Calculated properties

At the DFT-r2SCAN level, Cd_Hg (site 3 of 4) in monoclinic Hg₆SeTe₅ (P2, #3) (1 in 12) shows a cell length a of 7.993 Å, a b-axis lattice constant of 4.628 Å, a cell parameter along the c axis of 10.31 Å, a mean dopant–neighbour distance over the 2 closest atoms of 2.708 Å and a relative change in volume per atom of -1.196 %. According to DFT (LDA), monoclinic Al₂Ru₃Si (P2/m, #10) has a DOS within ~0.4 eV of EF of 0.560 states/eV per atom. According to DFT-r2SCAN, Nᵢ (q = 0) in tetragonal Au₁₂Pd₃Mg (P4/mmm, #123) (32-atom cell) has a DOS within ~0.4 eV of EF of 0.302 states/eV per atom. According to PBEsol+DMFT, a (110)-oriented cubic AlCuNiCo surface (F-43m, #216) (4.0 Å film) has a largest persistent d-electron local moment in the paramagnet of 0.912 μ_B, a maximum short-time (τ = 0) d-shell moment of 1.534 μ_B and a quasiparticle mass enhancement of 2.784. According to HSE06+D3, a sheet of LiScI4 (C2/m) (4 layers) has an EA of 4.1 eV. At the optB88-vdW level, Va_S (q = 0) (site 2 of 5) in monoclinic W₃Ta₂S₅Se₅ (Cm, #8) (30-atom cell, from the pure elements) (remark: doubtful: it includes the strain energy of another functional's geometry) shows an E_form of 3.4 eV. At the DFT-r2SCAN level, a (001)-oriented tetragonal HgFr₂F₂Cl₂ surface (I4/mmm, #139) (8.0 Å film) shows an ionization energy of 5.9 eV. At the DFT-r2SCAN level, a (110)-oriented tetragonal ZnBa₂ surface (I4/mmm, #139) (8.6 Å film) shows a surface formation energy of 0.4 J m⁻². At the DFT (LDA) level, orthorhombic PtNbSi (Pnma, #62) shows a DOS within ~0.4 eV of EF of 0.577 states/eV per atom. According to OFR2, monoclinic AsS₂ (P2₁, #4) (remark: doubtful: it includes the strain energy of another functional's geometry) has a ΔHf of -0.1 eV atom⁻¹. At the HISS level, a (100) film of Co2Ge (about 7 Å thick, with Ni for the outermost Co) (remark: doubtful: the run may have ended in a false, metastable or unconverged electronic or spin state) shows an E_vac − EF of 4.6 eV. At the OFR2 level, C substituting for P (next to 3 Al and 1 In) in In5AlP2As4 (P3m1) (1 in 8) (remark: doubtful: it includes the strain energy of another functional's geometry) shows a substitutional energy of 3.3 eV. According to DFT-PBEsol, a (11-20)-oriented hexagonal ordered V₂In₀.₅Ga₀.₅C surface (P-6m2, #187) (7.4 Å film) has a computed band-gap energy of 0.0 eV. According to DFT-PBEsol, tetragonal SnCaS₂ (P4/mmm, #123) has a C44 of 18.72 GPa, a ν_VRH of 0.273, a longitudinal wave speed cL in a polycrystal of 5.144 km s⁻¹, a S-wave velocity of the polycrystalline material of 2.876 km s⁻¹ and a ΘD (elastic) of 334.4 K. According to DFT-r2SCAN, the (100) surface of FrAuSe (Cmcm) (3.6 Å film) has a surface formation energy of 0.2 J m⁻². According to MACE-MPA-0 (machine-learned potential), tetragonal SnCuAg₂Te₄ (I-42m, #121) has a lowest optical phonon frequency at Γ (imaginary shown as negative) of 40.90 cm-1. According to HLE17, triclinic Ni₄PtFeMn₂ (P-1, #2) has a computed band-gap energy of 0.0 eV. According to DFT-HSE06, monoclinic SnMgSi₂O₆ (C2/c, #15) has a separation of the closest pair of atoms of 1.603 Å. At the SCAN+rVV10 level, Te_Sc (q = 0) (5-fold site) in rhombohedral Sc₈P₃Te₃S (R-3m, #166) (30-atom cell) shows a DOS within ~0.4 eV of EF of 0.418 states/eV per atom. At the DFT (LDA) level, Ir_Nb (q = 0) (site 1 of 2) in monoclinic AlIrMo₄Nb₂ (Pm, #6) (32-atom cell, from the pure elements) (remark: doubtful: it includes the strain energy of another functional's geometry) shows an E_form of 0.0 eV. According to DFT-HSE06, a (100)-oriented tetragonal Sn₂AgPdLa surface (P4/nmm, #129) (6.8 Å film) has an E_vac − EF of 3.9 eV. At the MACE-MPA-0 (machine-learned potential) level, Pd_Rh in tetragonal ytterbium dirhodium disilicide (YbRh₂Si₂) (I4/mmm, #139) (1 in 10) shows a substitutional energy of 0.7 eV. According to DFT-r2SCAN, Be2HgZnSe4 (Cm) has a cell volume per atom of 21 Å³ per atom. At the MACE-MPA-0 (machine-learned potential) level, tetragonal GaAl₅FeY₂ (I4mm, #107) shows a bulk elastic modulus of 81 GPa. At the PET-OMAD-S (machine-learned potential) level, tetragonal ordered InP₀.₅As₀.₅ (P4/mmm, #123) shows a lowest optical phonon frequency at Γ (imaginary shown as negative) of 32.42 cm-1. According to MACE-MPA-0 (machine-learned potential), monoclinic In₂Rb₂As₂O (C2/m, #12) has a cell volume per atom of 28 Å³ per atom. At the PET-OMat-S (machine-learned potential) level, tetragonal AlGaZn₂Ca (I-4m2, #119) shows a bulk elastic modulus of 57 GPa. According to DFT-HSE06, a (100)-oriented tetragonal La₂SrS₂F₄ surface (I4/mmm, #139) (8.0 Å film) has a computed Eg (direct) of 3.634 eV. At the HSE12 level, a (100)-oriented tetragonal GaKPo₂ surface (I4/mcm, #140) (8.7 Å film) shows a computed band-gap energy of 2.1 eV. According to MS0, ScZrFeSi2 (C2/m) has a DOS within ~0.4 eV of EF of 0.586 states/eV per atom. According to DFT-r2SCAN, a (100)-oriented tetragonal CdCu₂SiS₄ surface (I-42m, #121) (5.4 Å film) has a surface formation energy of 0.8 J m⁻². At the DFT-r2SCAN level, a (010)-oriented monoclinic Ga₂SSeTe surface (Cc, #9) (6.9 Å film) shows an EA of 4.3 eV.